Computed values

slab model of the monoclinic HfO2 (001) surface (P21/c, free-standing, 6 cation layers), Be-doped on Hf sites in a 2×1 cell, 1 Be and 1 O vacancy per 53 Å² cell, bare, dopants in the outermost cation layer
functional: r2SCAN on r2SCAN+rVV10 geometries
remark: not checked against measurements
solution energy per Be, taking up wurtzite BeO and giving off monoclinic HfO2: 0.491 eV per Be
dopant-induced shift in the vacuum-level step ΔE_vac (dopant side minus far side): -0.20 eV

isolated MgO(100) slab of 7 cation planes built from the B1 (Fm-3m) phase, 3x3 cell, bare film, Be-doped at 1 Mg sites, cell area 79 Å², dopants in the 2nd cation layer
functional: r2SCAN+rVV10
remark: not checked against measurements
solution energy (taking up wurtzite BeO and giving off rock-salt MgO): 1.677 eV per Be
dopant-induced shift in the vacuum-level step ΔE_vac (dopant side minus far side): -0.32 eV